Relaxed structures from a DFT study of P on Si's site next to interstitial F in SiGe (F-43m); an ordered alloy

They can include metastable forms, forms that only their symmetry keeps from distorting, and reference structures, such as a clean host or a free molecule. Many lattices were held, and may come from another functional. Learned potentials proposed many of the starting structures, and made any amorphous part.

A supercell with the defect (1 F, 32 Ge, 1 P and 31 Si atoms), relaxed in r2SCAN:
65
Lattice="-0.0001 0 -11.0936 11.0935 0 0.0001 0 -11.0935 0" pbc="T T T"
Ge 2.787 -8.317 -11.08
Ge 8.341 -8.317 -11.088
Ge 5.565 -5.554 -11.078
Ge 2.776 -2.878 -11.091
Ge 8.323 -2.794 -11.083
Ge 0.001 -0.003 -11.084
F 2.935 -0.169 -10.932
Si 3.989 -1.193 -9.878
Si 1.404 -9.705 -9.668
Si 6.975 -9.695 -9.697
Si 4.165 -6.932 -9.702
Si 9.692 -6.919 -9.699
Si 1.36 -4.201 -9.697
Si 6.896 -4.124 -9.687
Si 9.71 -1.408 -9.706
Ge 5.441 -2.673 -8.425
Ge 5.552 -8.329 -8.316
Ge 11.077 -8.311 -8.327
Ge 2.789 -5.554 -8.302
Ge 8.299 -5.527 -8.329
Ge 0.012 -2.776 -8.309
Ge 8.334 -0.003 -8.309
Ge 2.762 -11.078 -8.209
Si 4.18 -4.124 -6.971
Si 6.895 -1.399 -6.972
Si 4.171 -9.695 -6.893
Si 9.707 -9.699 -6.932
Si 1.381 -6.939 -6.928
Si 6.931 -6.926 -6.936
Si 9.699 -4.159 -6.937
Si 1.38 -1.395 -6.891
Ge 5.538 -5.527 -5.568
Ge 8.301 -2.769 -5.566
Ge 11.083 -11.09 -5.543
Ge 2.78 -8.317 -5.526
Ge 8.318 -8.318 -5.549
Ge 11.088 -5.543 -5.545
Ge 2.784 -2.794 -5.544
Ge 5.558 -0.003 -5.533
Si 1.373 -9.714 -4.154
Si 6.935 -9.699 -4.16
Si 4.168 -6.919 -4.175
Si 9.706 -6.934 -4.16
Si 1.4 -4.17 -4.159
Si 6.93 -4.159 -4.168
Si 4.161 -1.408 -4.157
Si 9.686 -1.37 -4.181
Ge 8.324 -11.09 -2.784
Ge 0.005 -8.316 -2.769
Ge 5.54 -8.311 -2.79
Ge 2.773 -5.57 -2.781
Ge 8.322 -5.543 -2.779
Ge 5.558 -2.776 -2.762
Ge 11.064 -2.785 -2.803
Ge 2.783 -0.003 -2.773
Si 4.199 -9.705 -1.369
Si 9.713 -9.714 -1.401
Si 1.398 -6.943 -1.376
Si 6.939 -6.939 -1.393
Si 4.17 -4.201 -1.414
Si 9.709 -4.17 -1.373
P 1.364 -1.453 -1.41
Si 6.976 -1.395 -1.393
Ge 5.658 -11.078 -0.011
Ge 11.086 -5.57 0

A supercell with the defect (1 F, 32 Ge, 1 P and 31 Si atoms), relaxed in HSE06:
65
Lattice="-0.0001 0 -11.0936 11.0935 0 0.0001 0 -11.0935 0" pbc="T T T"
Ge 2.786 -8.317 -11.08
Ge 8.341 -8.317 -11.088
Ge 5.565 -5.553 -11.079
Ge 8.323 -2.795 -11.084
Ge 0.003 -0.004 -11.085
F 2.929 -0.166 -10.929
Si 3.986 -1.192 -9.879
Si 1.407 -9.708 -9.67
Si 6.973 -9.695 -9.696
Si 4.165 -6.93 -9.703
Si 9.692 -6.92 -9.7
Si 1.359 -4.199 -9.698
Si 6.897 -4.125 -9.686
Si 9.709 -1.407 -9.708
Ge 5.441 -2.673 -8.427
Ge 5.551 -8.328 -8.316
Ge 11.08 -8.313 -8.328
Ge 2.788 -5.553 -8.303
Ge 8.3 -5.529 -8.328
Ge 0.01 -2.776 -8.31
Ge 8.334 -0.004 -8.309
Ge 2.763 -11.08 -8.208
Si 4.181 -4.125 -6.97
Si 6.896 -1.4 -6.972
Si 4.172 -9.694 -6.893
Si 9.708 -9.698 -6.933
Si 1.381 -6.938 -6.929
Si 6.931 -6.927 -6.936
Si 9.699 -4.159 -6.937
Si 1.379 -1.396 -6.892
Ge 5.54 -5.529 -5.567
Ge 8.303 -2.769 -5.565
Ge 11.083 -11.09 -5.543
Ge 2.779 -8.317 -5.526
Ge 8.319 -8.318 -5.549
Ge 11.089 -5.543 -5.545
Ge 2.784 -2.795 -5.544
Ge 5.559 -0.004 -5.533
Si 1.372 -9.714 -4.154
Si 6.934 -9.699 -4.159
Si 4.168 -6.919 -4.175
Si 9.706 -6.934 -4.161
Si 1.399 -4.168 -4.158
Si 6.93 -4.159 -4.168
Si 4.16 -1.407 -4.158
Si 9.687 -1.37 -4.18
Ge 8.323 -11.091 -2.783
Ge 0.005 -8.316 -2.769
Ge 5.539 -8.313 -2.787
Ge 2.773 -5.57 -2.78
Ge 8.323 -5.543 -2.779
Ge 5.558 -2.776 -2.764
Ge 11.069 -2.78 -2.799
Ge 2.782 -0.004 -2.77
Si 4.196 -9.708 -1.366
Si 9.713 -9.715 -1.401
Si 1.397 -6.943 -1.377
Si 6.939 -6.939 -1.393
Si 4.17 -4.199 -1.415
Si 9.71 -4.168 -1.375
P 1.366 -1.447 -1.408
Si 6.974 -1.396 -1.394
Ge 5.656 -11.08 -0.01
Ge 11.087 -5.57 -0.001
Ge 2.775 -2.874 0

A supercell with the defect (1 F, 32 Ge, 1 P and 31 Si atoms), relaxed in PBEsol:
65
Lattice="-0.0001 0 -11.0936 11.0935 0 0.0001 0 -11.0935 0" pbc="T T T"
Ge 2.787 -8.313 -11.081
Ge 8.341 -8.316 -11.087
Ge 5.567 -5.554 -11.077
Ge 8.324 -2.798 -11.082
Ge 0 -0.002 -11.086
F 2.92 -0.14 -10.947
Si 3.99 -1.193 -9.877
Si 1.413 -9.713 -9.675
Si 6.975 -9.696 -9.695
Si 4.165 -6.929 -9.702
Si 9.694 -6.92 -9.697
Si 1.361 -4.2 -9.696
Si 6.896 -4.124 -9.684
Si 9.708 -1.407 -9.707
Ge 5.435 -2.669 -8.432
Ge 5.55 -8.329 -8.317
Ge 11.082 -8.317 -8.33
Ge 2.79 -5.554 -8.3
Ge 8.3 -5.529 -8.328
Ge 0.01 -2.775 -8.31
Ge 8.334 -0.005 -8.307
Ge 2.764 -11.083 -8.207
Si 4.183 -4.124 -6.971
Si 6.894 -1.403 -6.973
Si 4.172 -9.696 -6.892
Si 9.708 -9.698 -6.934
Si 1.379 -6.94 -6.929
Si 6.93 -6.928 -6.936
Si 9.699 -4.159 -6.937
Si 1.379 -1.399 -6.89
Ge 5.539 -5.529 -5.567
Ge 8.302 -2.769 -5.565
Ge 11.082 -11.09 -5.545
Ge 2.78 -8.316 -5.526
Ge 8.318 -8.318 -5.549
Ge 11.088 -5.542 -5.545
Ge 2.785 -2.798 -5.543
Ge 5.56 -0.005 -5.532
Si 1.371 -9.713 -4.156
Si 6.933 -9.698 -4.159
Si 4.17 -6.92 -4.173
Si 9.706 -6.933 -4.161
Si 1.4 -4.169 -4.156
Si 6.93 -4.159 -4.168
Si 4.16 -1.407 -4.158
Si 9.686 -1.37 -4.181
Ge 8.322 -11.09 -2.785
Ge 0.004 -8.314 -2.77
Ge 5.537 -8.317 -2.785
Ge 2.773 -5.571 -2.78
Ge 8.323 -5.543 -2.779
Ge 5.558 -2.775 -2.763
Ge 11.069 -2.78 -2.798
Ge 2.781 -0.002 -2.773
Si 4.192 -9.713 -1.361
Si 9.712 -9.713 -1.402
Si 1.397 -6.942 -1.377
Si 6.938 -6.94 -1.394
Si 4.171 -4.2 -1.413
Si 9.711 -4.169 -1.373
P 1.368 -1.447 -1.405
Si 6.978 -1.399 -1.394
Ge 5.66 -11.083 -0.01
Ge 11.087 -5.57 0
Ge 2.775 -2.871 0.001

A supercell with the defect (1 F, 32 Ge, 1 P and 31 Si atoms), relaxed in RPBE:
65
Lattice="-0.0001 0 -11.0936 11.0935 0 0.0001 0 -11.0935 0" pbc="T T T"
Ge 2.786 -8.311 -11.081
Ge 8.341 -8.315 -11.088
Ge 5.567 -5.553 -11.078
Ge 2.777 -2.873 -11.09
Ge 8.324 -2.797 -11.082
Ge 11.09 0 -11.085
F 2.917 -0.137 -10.95
Si 4.005 -1.206 -9.862
Si 1.409 -9.709 -9.672
Si 6.976 -9.694 -9.694
Si 4.165 -6.928 -9.702
Si 9.693 -6.919 -9.698
Si 1.36 -4.2 -9.695
Si 6.898 -4.126 -9.684
Si 9.708 -1.407 -9.707
Ge 5.441 -2.674 -8.426
Ge 5.55 -8.328 -8.317
Ge 11.08 -8.315 -8.329
Ge 2.789 -5.553 -8.3
Ge 8.3 -5.529 -8.327
Ge 0.01 -2.775 -8.31
Ge 8.334 -0.005 -8.307
Ge 2.764 -11.082 -8.206
Si 4.183 -4.125 -6.97
Si 6.896 -1.403 -6.972
Si 4.173 -9.694 -6.891
Si 9.708 -9.698 -6.933
Si 1.38 -6.94 -6.929
Si 6.931 -6.928 -6.936
Si 9.7 -4.159 -6.937
Si 1.379 -1.399 -6.89
Ge 5.54 -5.529 -5.567
Ge 8.301 -2.77 -5.566
Ge 11.082 -11.09 -5.545
Ge 2.779 -8.315 -5.526
Ge 8.318 -8.319 -5.549
Ge 11.088 -5.544 -5.546
Ge 2.785 -2.797 -5.543
Ge 5.56 -0.005 -5.533
Si 1.371 -9.713 -4.156
Si 6.934 -9.698 -4.159
Si 4.169 -6.919 -4.174
Si 9.706 -6.934 -4.161
Si 1.399 -4.171 -4.158
Si 6.93 -4.159 -4.167
Si 4.16 -1.407 -4.159
Si 9.684 -1.37 -4.183
Ge 8.322 -11.09 -2.785
Ge 0.004 -8.314 -2.77
Ge 5.538 -8.315 -2.787
Ge 2.773 -5.57 -2.78
Ge 8.321 -5.544 -2.779
Ge 5.557 -2.775 -2.763
Ge 11.061 -2.786 -2.806
Ge 2.782 0 -2.777
Si 4.195 -9.709 -1.364
Si 9.711 -9.713 -1.403
Si 1.396 -6.941 -1.377
Si 6.938 -6.94 -1.394
Si 4.172 -4.2 -1.413
Si 9.709 -4.171 -1.374
P 1.362 -1.452 -1.412
Si 6.977 -1.399 -1.394
Ge 5.661 -11.082 -0.009
Ge 11.087 -5.569 -0.001
